Y₃CuGa₃ (No. 12) / DFT (r2SCAN) / states at the Fermi level per eV per atom of its element (Y 4d): 0.67 / states at the Fermi level per eV per atom of its element (Cu 3d): 0.11 / states at the Fermi level per eV per atom of its element (Ga 4s): 0.016 / states at the Fermi level per eV per atom of its element (Ga 4p): 0.28
VFe₂Ir₅ (No. 42) / DFT (r2SCAN) / elastic constant (C11): 535 GPa / elastic constant (C12): 156 GPa / elastic constant (C13): 171 GPa / elastic constant (C22): 500 GPa / elastic constant (C23): 201 GPa / elastic constant (C33): 492 GPa
NaPu₂F₈ (No. 2) / hybrid DFT (HSE06) / calculated least direct gap: 0.30 eV
Cs3Pd2Br7 (I4/mmm) / r2SCAN+rVV10 / calculated least direct gap: 0.70 eV